First-principles data

r²SCAN gives S substituting for Ni at the coincidence interface of Si-terminated NiSi2(111) with Ti-terminated TiN(111) (substituting for Ni 0.6 Å from the interface plane, one solute atom per 0.88 nm², matched at 7:12 surface cells, rotated by 10.9°, TiN strained by -2.8% and -2.8%) (remark: not checked against measurements; an idealized interface, with no sites tried inside the TiN; the solute relaxes over 1 Å off that site) an impurity segregation energy with respect to a substitutional lattice site in bulk NiSi2 (negative if bound) of -1.89 eV.
r²SCAN predicts that the Mo_Ni substitution at the CSL Σ5 (310)[001] symmetric tilt boundary in CaF2-structured NiSi2 (replacing Ni at the most compressed boundary site, coverage of one solute atom per 0.92 nm²) (remark: not checked against measurements) has an impurity segregation energy with respect to a substitutional lattice site in bulk NiSi2 (negative if bound) of 1.09 eV.
r²SCAN predicts that As-for-Si substitution at the Si-terminated NiSi2(111)/Ta-terminated TaN(0001) (WC-type) CSL interface (substitution at the most compressed Si site, coverage one solute per 0.88 nm², 7 and 12 surface cells matched, relative rotation 10.9°, TaN strained -1% and -1%) (remark: not checked against measurements; an idealized interface, with no sites tried inside the TaN) has an impurity segregation energy with respect to a substitutional lattice site in bulk NiSi2 (negative if bound) of 0.20 eV.
PBEsol gives Ru substituting for Ni at the coincidence interface of Si-terminated NiSi2(111) with O-terminated α-quartz SiO2(0001) (one solute atom per 0.88 nm², matched at 7:4 surface cells, rotated by 19.1°, SiO2 strained by 2.4% and 2.4%) (remark: not checked against measurements; an idealized interface, with no sites tried inside the SiO2; the partner has distorted) a solute segregation energy to the energetically preferred site from a substitutional site in bulk NiSi2 (negative if bound) of -0.01 eV.